α-cristobalite SiO2(101) with 4.9 Q3 silanols (single Si-OH) per nm², reaction O-Mo(NtBu)2(NMe2)* + H2S → O-Mo(NtBu)2(SH)* + HNMe2 (co-reactant's ligand exchange; following O-H* + Mo(NtBu)2(NMe2)2 → O-Mo(NtBu)2(NMe2)* + HNMe2; the grafted Mo is bonded to one O of the surface), 1.63 nm² cell
functional: r2SCAN+rVV10
remark: this method missed its lab check on barriers
Ea from an intermediate: 0.56 eV
TS energy vs. separated reactants: -0.14 eV
reverse activation energy from an intermediate: 0.74 eV
max(Ej − Ei) over all states i and later states j of the reaction path, including the desorbed state: 0.92 eV

Eu-doped monoclinic HfO2 (P21/c) with Eu on 12.5% of cation sites and charge-compensating vacancies on 3.12% of O sites, stress-free, one quasi-random Hf28Eu4O62 cell
functional: r2SCAN+rVV10
mean static k value at fixed strain: 17.4
lowest principal low-frequency permittivity at constant strain, electronic plus ionic: 14.9
intermediate principal value of the clamped static dielectric tensor: 17.9
largest eigenvalue of the static dielectric tensor at fixed strain: 19.3